Computed values

4H-SiC, Ge substituting for C (GeC), 4H polytype, hexagonal C site, neutral charge state, defect concentration 1 × 10²⁰ cm⁻³, orientationally averaged / r²SCAN + T-matrix and Boltzmann transport (remark: this method missed its lab check) / lattice thermal conductivity κL at 300 K for a boundary mean free path of 20 nm 24.5 W/(m·K) / lattice thermal conductivity κL at 300 K for a boundary mean free path of 100 nm 51.2 W/(m·K) / lattice thermal conductivity κL at 300 K for a boundary mean free path of 1000 nm 88.5 W/(m·K)